{"compound": "LaNbO4", "space_group": "P2/c", "method": "PBE", "formation enthalpy [eV per atom]": -3.19}
{"compound": "NbAgSi₂", "space_group": "P4/nmm", "method": "PET-OMAD-S (machine-learned potential)", "formation enthalpy [eV per atom]": -0.31}